TbNi2P2 (I4/mmm), (100) surface, 7.7 Å film; PBEsol; calculated Eg: 0.0 eV
CuRb2S4V (No. 70), (010) surface plane, 16.6 Å film; HSE06; calculated Eg: 1.7 eV
As2SSc6 (No. 12), (110) surface plane, 14.1 Å film; optPBE-vdW; calculated Eg: 0.0 eV
AuOY (No. 129), (100) surface plane, 9.5 Å film; HSE06; calculated Eg: 0.4 eV
PtS3SeSn (No. 8); HISS+SOC; calculated Eg: 2.1 eV
HgGe2Se2Te (Cm); OFR2; calculated Eg: 0.0 eV
Ga4NbO16P2V (No. 82); revTPSS; calculated Eg: 4.0 eV
CoIrNi2Sc4 (No. 166), (11-20) surface plane, 8.9 Å film; r2SCAN; calculated Eg: 0.0 eV
MgRhZn, (001) film, about 14 Å thick (on the ordered crystal's own axes), with In for the outermost Mg; HSE06; calculated Eg: 0.0 eV
RuNiGeSi (P21); PBEsol; calculated Eg: 0.0 eV
gadolinium monophosphide, (001) film, about 8 Å thick, with La for the outermost Gd; HSE06; calculated Eg: 0.0 eV
KTlSe2 (I4/mcm); HSE12s+SOC; calculated Eg: 1.9 eV